Simulation summary

According to HSE06, a threefold-coordinated C atom (Si_3≡C•) near the interface of SiO$_2$ on polar 4H-SiC faces (0.8 Å into the 4H-SiC from interface 2, the C face, (000-1), of 4H-SiC against SiO2, total charge -1, reaction: C-H + H in a bond of the channel → bare C + H2) (remark: one path at one site in one model; this method missed its lab check) has an energy of the initial state relative to the neutral dangling bond alone, H2 in the gas and an electron at the conduction edge of 4H-SiC of -0.87 eV, an energy of the transition state relative to the neutral dangling bond alone, H2 in the gas and an electron at the conduction edge of 4H-SiC of 0.28 eV and an energy of the final state relative to the neutral dangling bond alone, H2 in the gas and an electron at the conduction edge of 4H-SiC of -0.63 eV.